First-principles data

Task: estimate the HSE06 result for Pt2SnO6 (space group Pm).
Answer: volume 13 Å³ per atom

Q: What does HSE06 give for RaNbO3 (space group P6_3/mmc)?
A: The magnetic moment is 0.0 μB per atom.